Calculated properties

Compound  Symmetry  Method  Result
Sc2ZrC2  R-3m  DFT (r2SCAN)  Sc-site V_zz 0.67 ×10²¹ V/m²; EFG asymmetry parameter η at the Sc site 0.00; modulus of the scandium nuclear quadrupole coupling e²Qq/h 3.56 MHz; max. NQR freq. (Sc) 0.763 MHz; Zr-site V_zz -1.59 ×10²¹ V/m²; EFG asymmetry parameter η at the Zr site 0.00
hexagonal Zr3Ti3NiAs2  P-62m  DFT (r2SCAN)  As-site V_zz -2.34 ×10²¹ V/m²; EFG asymmetry parameter η at the As site 0.00; modulus of the arsenic nuclear quadrupole coupling e²Qq/h 17.6 MHz; max. NQR freq. (As) 8.81 MHz
ScHf2Zn6  P6/mmm  DFT (r2SCAN)  Sc-site V_zz -2.84 ×10²¹ V/m²; EFG asymmetry parameter η at the Sc site 0.00; modulus of the scandium nuclear quadrupole coupling e²Qq/h 15.1 MHz; max. NQR freq. (Sc) 3.24 MHz; Hf-site V_zz -28.9 ×10²¹ V/m²; EFG asymmetry parameter η at the Hf site 0.00
orthorhombic YCoZn  Pnma  DFT (r2SCAN)  Zn-site V_zz -4.33 ×10²¹ V/m²; EFG asymmetry parameter η at the Zn site 0.07; modulus of the zinc nuclear quadrupole coupling e²Qq/h 12.8 MHz; max. NQR freq. (Zn) 3.83 MHz
hexagonal CaSe  P63/mmc  r2SCAN+rVV10  Ca-site V_zz -0.57 ×10²¹ V/m²; EFG asymmetry parameter η at the Ca site 0.00; modulus of the calcium nuclear quadrupole coupling e²Qq/h 0.562 MHz; max. NQR freq. (Ca) 0.120 MHz; Se-site V_zz 2.55 ×10²¹ V/m²; EFG asymmetry parameter η at the Se site 0.00
orthorhombic Sr2CaNpN4  Fmm2  DFT (r2SCAN)  Sr-site V_zz -4.99 ×10²¹ V/m²; EFG asymmetry parameter η at the Sr site 0.00; modulus of the strontium nuclear quadrupole coupling e²Qq/h 36.8 MHz; max. NQR freq. (Sr) 6.13 MHz; Ca-site V_zz 10.5 ×10²¹ V/m²; EFG asymmetry parameter η at the Ca site 0.01
hexagonal LaPoF  P63/mmc  DFT (r2SCAN)  La-site V_zz 9.30 ×10²¹ V/m²; EFG asymmetry parameter η at the La site 0.00; modulus of the lanthanum nuclear quadrupole coupling e²Qq/h 46.3 MHz; max. NQR freq. (La) 9.92 MHz; Po-site V_zz 20.4 ×10²¹ V/m²; EFG asymmetry parameter η at the Po site 0.00
tetragonal SrAu4Cd2  I4/mmm  DFT (r2SCAN)  Sr-site V_zz -0.25 ×10²¹ V/m²; EFG asymmetry parameter η at the Sr site 0.00; modulus of the strontium nuclear quadrupole coupling e²Qq/h 1.88 MHz; max. NQR freq. (Sr) 0.313 MHz; Cd-site V_zz -1.08 ×10²¹ V/m²; EFG asymmetry parameter η at the Cd site 0.00
monoclinic PbGaTaO5  C2/c  DFT (r2SCAN)  Ta-site V_zz 13.3 ×10²¹ V/m²; EFG asymmetry parameter η at the Ta site 0.43; modulus of the tantalum nuclear quadrupole coupling e²Qq/h 1020 MHz; max. NQR freq. (Ta) 214 MHz
triclinic CrTi5(PO4)6  P1  r2SCAN+U  Cr-site V_zz 0.74 ×10²¹ V/m²; EFG asymmetry parameter η at the Cr site 0.61; modulus of the chromium nuclear quadrupole coupling e²Qq/h 2.68 MHz; max. NQR freq. (Cr) 1.42 MHz
cubic K2LiLuCl6  Fm-3m  r2SCAN+rVV10  K-site V_zz 0.00 ×10²¹ V/m²; Li-site V_zz 0.00 ×10²¹ V/m²; Lu-site V_zz 0.00 ×10²¹ V/m²; Cl-site V_zz 3.96 ×10²¹ V/m²; EFG asymmetry parameter η at the Cl site 0.00; modulus of the chlorine nuclear quadrupole coupling e²Qq/h 7.83 MHz
CH7N3O4S  P21/c  r2SCAN+rVV10  C-site V_zz 2.89 ×10²¹ V/m²; EFG asymmetry parameter η at the C site 0.01; S-site V_zz 4.89 ×10²¹ V/m²; EFG asymmetry parameter η at the S site 0.41; modulus of the sulfur nuclear quadrupole coupling e²Qq/h 8.21 MHz; max. NQR freq. (S) 4.22 MHz
orthorhombic Pd6Au5Sn  Immm  DFT (r2SCAN)  Sn-site V_zz -7.15 ×10²¹ V/m²; EFG asymmetry parameter η at the Sn site 0.36
rhombohedral Mn2GaCr3Se8  R-3m  DFT (r2SCAN)  Mn-site V_zz 0.31 ×10²¹ V/m²; EFG asymmetry parameter η at the Mn site 0.00; modulus of the manganese nuclear quadrupole coupling e²Qq/h 2.50 MHz; max. NQR freq. (Mn) 0.750 MHz; Ga-site V_zz -0.25 ×10²¹ V/m²; EFG asymmetry parameter η at the Ga site 0.00
Zr13Ru2  P-1  DFT (r2SCAN)  Ru-site V_zz -9.99 ×10²¹ V/m²; EFG asymmetry parameter η at the Ru site 0.39; modulus of the ruthenium nuclear quadrupole coupling e²Qq/h 111 MHz; max. NQR freq. (Ru) 32.4 MHz
monoclinic Ti3NiBi  P21/m  DFT (r2SCAN)  Ni-site V_zz 4.43 ×10²¹ V/m²; EFG asymmetry parameter η at the Ni site 0.45; modulus of the nickel nuclear quadrupole coupling e²Qq/h 17.4 MHz; max. NQR freq. (Ni) 8.97 MHz; Bi-site V_zz 16.5 ×10²¹ V/m²; EFG asymmetry parameter η at the Bi site 0.43